{"formula": "S_Ti substitutional defect at the (131) twin boundary in C54-type TiSi2", "case": "substitutional on the Ti sublattice, 0.7 Å from the grain-boundary plane, coverage 1 atom per 0.73 nm², cell with a shortest and c longest", "xc": "r2SCAN meta-GGA", "remark": "not checked against measurements; the solute relaxes over 1 Å off that site", "segregation energy from a substitutional site in bulk TiSi2 (negative if bound) [eV]": -0.79}
{"formula": "Al substituting for Ti at the coincidence interface of C54 TiSi2(001) with two sheets of graphene", "case": "one solute atom per 0.59 nm², matched at 1:4 surface cells, rotated by 0.1°, graphene strained by -2.8% and -3.4%, with a the shortest axis and c the longest", "xc": "r2SCAN+rVV10", "remark": "not checked against measurements; an idealized interface, with no sites tried inside the graphene; the solute relaxes over 1 Å off that site", "segregation energy from a substitutional site in bulk TiSi2 (negative if bound) (most stable site) [eV]": -1.66}
{"formula": "B substituting for Si at the metastable form of the coincidence interface of C54 TiSi2(001) with N-terminated wurtzite AlN(000-1)", "case": "substituting for Si 3.7 Å from the interface plane, one solute atom per 0.79 nm², matched at 4:9 surface cells, rotated by 0.1°, AlN strained by 2.5% and 1.9%, with a the shortest axis and c the longest", "xc": "r2SCAN meta-GGA", "remark": "not checked against measurements; an idealized interface, with no sites tried inside the AlN; the clean interface may be only metastable; the solute relaxes over 1 Å off that site", "segregation energy from a substitutional site in bulk TiSi2 (negative if bound) [eV]": -0.96}
{"formula": "Ti substituting for Si at the coincidence interface of C54 TiSi2(001) with Ru(0001)", "case": "one antisite atom per 0.79 nm², matched at 1:3 surface cells, rotated by 29.9°, Ru strained by 2% and 1.4%, with a the shortest axis and c the longest", "xc": "r2SCAN meta-GGA", "remark": "not checked against measurements; an idealized interface, with no sites tried inside the Ru", "segregation energy from a substitutional site in bulk TiSi2 (negative if bound) (most stable site) [eV]": -0.76}
{"formula": "C substituting for Si at the coherent interface of C54 TiSi2(001) with O-terminated α-quartz SiO2(0001)", "case": "one solute atom per 0.59 nm², matched at 1:1 surface cells, rotated by 0.1°, SiO2 strained by -2.9% and -3.4%, with a the shortest axis and c the longest", "xc": "DFT (PBEsol)", "remark": "not checked against measurements; an idealized interface, with no sites tried inside the SiO2; the solute relaxes over 1 Å off that site", "segregation energy from a substitutional site in bulk TiSi2 (negative if bound) (most stable site) [eV]": -2.86}
{"formula": "S substituting for Si at the coincidence interface of C54 TiSi2(001) with bcc Ta(110)", "case": "one solute atom per 1.18 nm², matched at 6:15 surface cells, rotated by 10.7°, Ta strained by 1.6% and 0.2%, with a the shortest axis and c the longest", "xc": "r2SCAN meta-GGA", "remark": "not checked against measurements; an idealized interface, with no sites tried inside the Ta", "segregation energy from a substitutional site in bulk TiSi2 (negative if bound) (most stable site) [eV]": -0.85}
{"formula": "As substituting for Si at the coincidence interface of C54 TiSi2(001) with Si-terminated 3C-SiC(111)", "case": "one solute per 0.59 nm² of interface, 3:7 surface-cell match, rotation angle 10.7°, SiC under 1.6% and 1% in-plane strain, a shortest, c longest", "xc": "DFT (PBEsol)", "remark": "not checked against measurements; an idealized interface, with no sites tried inside the SiC", "segregation energy from a substitutional site in bulk TiSi2 (negative if bound) (most stable site) [eV]": 0.00}
{"formula": "S substituting for Ti at the metastable form of the coincidence interface of C54 TiSi2(001) with N-terminated TiN(111)", "case": "one solute per 1.38 nm² of interface, 7:19 surface-cell match, rotation angle 4.2°, TiN under -3.1% and -3.6% in-plane strain, a shortest, c longest", "xc": "RPBE", "remark": "not checked against measurements; an idealized interface, with no sites tried inside the TiN; the clean interface may be only metastable; the solute relaxes over 1 Å off that site", "segregation energy from a substitutional site in bulk TiSi2 (negative if bound) (most stable site) [eV]": -2.33}